HfZrS2Se2 [Cm], sheet, 2 layers
functional: r2SCAN
hole conductivity effective mass (directional harmonic mean): 0.232 m0

alpha-quartz GeO2 [P3221]
functional: BLYP
remark: doubtful
hole conductivity effective mass (directional harmonic mean): 5.320 m0